Calculated properties

With PET-OMat-S (machine-learned potential), we obtain for CoMnSSe in R3m, rhombohedral (remark: doubtful) a volume of 15.8 Å³ per atom. Calculations on AlB7N6P2 in Pm, monoclinic with optB88-vdW yield a volume of 12.1 Å³ per atom. Calculations on potassium-intercalated graphite (KC8) with rVV10 (remark: doubtful) yield a density of states within about 0.4 eV of the Fermi level of 0.195 states/eV per atom. Calculations on Cs4InVP4 in I222, orthorhombic (strained +6.75% in shear between [010] and [100]) with r2SCAN0 (remark: doubtful: the step to a band edge, which was taken from another method's bands, may not hold here) yield a computed smallest direct gap of 2.260 eV. With GFN1-xTB (tight binding), we obtain for GeSi7 in I-42m, tetragonal a computed band gap of 0.30 eV. Calculations on Ge3Si3N8 in Pm, monoclinic (under uniaxial strain of +1% in the [100] direction, other dimensions fixed) with HSE06@PBE yield a computed band gap of 4.49 eV. With SevenNet-l3i5 (machine-learned potential), we obtain for Sr2RuSnO6 in C2/m, monoclinic a shear modulus (Hill average) of 47.40 GPa and a Young's modulus (Hill average) of 129.1 GPa. Calculations on In3NPAs in Imm2, orthorhombic with r2SCAN meta-GGA yield a lowest optical phonon at the zone centre (negative if imaginary) of 50.31 cm⁻¹.